DFT (LDA) run on GdCuOSe (No. 129) finished: largest spin moment on one atom = 6.989 μB
DFT (PBEsol) run on Cd₂SnCuO₄ (No. 44) finished: energy of formation = -0.84 eV per atom
DFT (r2SCAN) run on BaCrS₂ (No. 129), spins parallel finished: computed band gap = 0.00 eV
DFT (LDA) run on MnFe₂In (No. 123) finished: volume = 12.6 Å³ per atom
DFT (r2SCAN) run on HgZnSSe (No. 160), +3% biaxial strain in the (0001) plane finished: lowest optical phonon at the zone centre (negative if imaginary) = 32.87 cm⁻¹
rVV10 run on LuBiSi2O7 (C2) (remark: doubtful: it includes the strain energy of another functional's geometry) finished: energy of formation = -2.81 eV per atom
DFT (PBEsol) run on ZrMg₂Ga (No. 139) finished: volume = 20.0 Å³ per atom
DFT (r2SCAN) run on Y2Cr2Si3 (C2/m) finished: mean distance from the Si site to its first shell of neighbours = 2.464 Å
SCAN run on Ta₃B₄ (No. 71), +2.4% biaxial strain in the (001) plane, other dimensions held finished: density of states within about 0.2 eV of the Fermi level = 0.276 states/eV per atom
hybrid DFT (HSE06) run on tetragonal BiFeO₃, -1.2% uniaxial strain along [110] finished: net moment = 0.00 μB per atom [experimental value: BiFeO3 (perovskite): saturation moment per atom = 0.01 μB (in a saturating field, 5 K, weak ferromagnetism of canted antiferromagnet, epitaxial film, SQUID magnetometry)]
rev-vdW-DF2 run on MnTe₂ (No. 166) finished: net moment = 0.93 μB per atom
DFT (LDA) run on Y₂ScAlN₄ (No. 12), +2% uniaxial strain along [010] finished: volume = 11.9 Å³ per atom